DFT results

Cu₂ScAlSe₄ [I4̄2m], (001) in-plane biaxial strain of +0.5% / PBEsol / computed smallest direct gap: 1.241 eV
Fr₂AsIBr₄ [I4mm], lattice fixed to that of Fr₂PIBr₄ / r2SCAN (remark: without LO-TO splitting) / maximum zone-center phonon frequency (no LO-TO splitting): 230 cm^-1
SrSnF6 [P312], +3.6% shear strain between [11-20] and [1-100] / r2SCANh / computed smallest direct gap: 7.704 eV
Al₂Te₂ClBr [Cm] / TASK / harmonic average of the effective mass of holes over crystal directions: 0.530 m_0
BaMg2Ag2 [I4/mmm] / LDA / near-Fermi-level density of states (DOS, window half-width ≈ 0.2 eV): 0.555 states/eV per atom
NaRbS [P4₂/mmc] / PBEsol (remark: without LO-TO splitting) / maximum zone-center phonon frequency (no LO-TO splitting): 217 cm^-1
Si₄GeSn₃ [Cmm2] / SevenNet-0 (machine-learned potential) / V/N: 26 Å^3/atom
Cr₂Pt₃ [I4/mmm] / OFR2 / near-Fermi-level density of states (DOS, window half-width ≈ 0.2 eV): 0.850 states/eV per atom / spin polarisation in the vicinity of the Fermi level: 19.57 % / largest atomic spin magnetic moment: 0.903 Bohr magnetons
Ru₄GeSi₃ [R3] / BEEF-vdW / elastic stiffness coefficient c33: 357.5 GPa / elastic stiffness coefficient c44: 89.10 GPa / VRH Poisson's ratio: 0.287 / polycrystalline P-wave velocity: 6.163 km/s / speed of sound (shear waves, polycrystal): 3.367 km/s / ΘD (elastic): 467.8 K
MgCd₄S₂Se₃ [Imm2], +3% equibiaxial strain in (001), other strain components zero / r2SCAN / computed smallest direct gap: 1.375 eV
W₂Ru₂GeSi₇ [P4mm] / r2SCAN+D3(BJ)-ATM / near-Fermi-level density of states (DOS, window half-width ≈ 0.4 eV): 0.358 states/eV per atom / spin polarisation in the vicinity of the Fermi level: -16.80 % / largest atomic spin magnetic moment: 0.159 Bohr magnetons
Ni₂Si₃ [P6₃/mmc] / PET-OMat-S (machine-learned potential) / V/N: 13 Å^3/atom